Calculations on Ag2BGaO4(100) (I-4) (4.8 Å film) with hybrid DFT (HSE06) yield an ionisation energy of 5.5 eV.
Calculations on a (11-20) film of AlGa4N2P3 (about 7 Å thick (on the ordered crystal's own axes), with As for the outermost P) with DFT (r2SCAN) yield an ionisation energy of 5.5 eV.
Calculations on Al3P2Sb(100) (Imm2) (12.1 Å film) with mTASK yield an ionisation energy of 5.7 eV.
With hybrid DFT (HSE06), we obtain for the (001) facet of marrite (AgAsPbS3) (10.8 Å film) an ionisation energy of 5.9 eV.
Calculations on Br6CdSbTl(11-20) (P312) (10.7 Å film) with r²SCAN+rVV10 yield an ionisation energy of 6.8 eV.
Calculations on the (100) surface of tetragonal YOCl (P4/nmm) (5.8 Å film) with optB88-vdW yield an ionisation energy of 6.1 eV.
With DFT (r2SCAN), we obtain for AcBLi2S4(100) (I-42m) (15.8 Å film) an ionisation energy of 6.2 eV.
Calculations on Cs3CuRb2Sb2(11-20) (R-3m) (12.5 Å film) with hybrid DFT (HSE06) yield an ionisation energy of 2.4 eV.
With hybrid DFT (HSE06), we obtain for a sheet of CdCl2-type Cl2Co (R-3m) (1 layer) an ionisation energy of 8.1 eV.
Calculations on AuBr7Cs2(100) (I4/mmm) (11.9 Å film) with BLYP yield an ionisation energy of 5.7 eV.
With DFT (r2SCAN), we obtain for scheelite-type F4LiSc(001) (12.5 Å film) an ionisation energy of 9.7 eV.
Calculations on BClN2Zr(100) (I-4m2) (7.8 Å film) with DFT (PBEsol) yield an ionisation energy of 6.4 eV.
With DFT (r2SCAN), we obtain for the (010) surface of La2ZnRhO6 (P21/c) (5.7 Å film) an ionisation energy of 5.1 eV.
Calculations on AsCuSSi(11-20) (R3m) (7.5 Å film) with r²SCAN+SOC yield an ionisation energy of 5.3 eV.
With HISS, we obtain for the (11-20) surface of PdZnF6 (R-3) (7.5 Å film) an ionisation energy of 11.4 eV.
Calculations on AsGa4N2P(010) (Cm) (8.8 Å film) with MS-B86bl yield an ionisation energy of 4.8 eV.